Task: estimate the LDA result for Ca$_{3}$NiReSe$_{7}$ in I4mm, tetragonal.
Answer: density of states within about 0.4 eV of the Fermi energy 0.560 states/eV per atom

Q: What does PBE+U give for Gd3Al2P4 in C2/c?
A: The cell length a is 12.61 Å, the unit-cell parameter b is 9.852 Å, the cell length c is 6.217 Å and the ∠(a, c) of the conventional cell is 93.30 deg.